Computed values

[PET-OMat-S (machine-learned potential)] ZnSnAsSb in R3m, (11-20) surface, 6.4 Å film: surface energy per unit area = 0.43 J m-2
[DFT (r2SCAN)] PdNiSi2 in P21/m, (001) surface, 5.9 Å film: surface energy per unit area = 1.79 J m-2
[DFT (LDA)] SnReS3Se in P3m1, W substituting for Sn, 1 in 4 (remark: doubtful: it includes the strain energy of another functional's geometry): substitution energy E_sub = -1.23 eV
[DFT (r2SCAN)] HgCd2SeTe2 in P3m1, no. 156, zinc-on-cadmium substitution (Zn_Cd) (next to 1 Se and 3 Te), site fraction 1/8: calculated HOMO-LUMO energy gap ΔE_HL = 0.032 eV
[MACE-MPA-0 (machine-learned potential)] In4As3P in P-43m, no. 215: transverse elastic wave velocity in the polycrystal = 2.093 km/s, Θ_D (elastic) = 227.6 K
[DFT-PBEsol] Al5PAs4(11-20) slab in R3m, no. 160, film 4.0 angstroms in thickness: EA = 3.81 eV
[SevenNet-l3i5 (machine-learned potential)] Ru2PAs in Pmc2_1, no. 26: K_0 = 143 GPa
[DFT-PBEsol] Ti2ZrHfSi4 in Pm, no. 6, arsenic-on-silicon substitution (As_Si) (site 3 of 4), with 25% arsenic: N(E) within ~0.4 eV of E_F = 0.475 states/eV per atom